Calculated properties

Q: What does r2SCAN+rVV10 give for Cu2S(102) deposited on rhombohedral InSe(0001)?
A: The work of separation (WoS) is 0.50 J/m², the shortest interfacial contact distance is 2.49 Å and the interface dipole barrier is 0.62 eV.